crystal & case & theory & energy relative to the rutile structure [meV/atom] \\
\hline
cassiterite (SnO$_{2}$) & initial symmetry Pnnm & rigid-ion Morse (force field) & 0.000 \\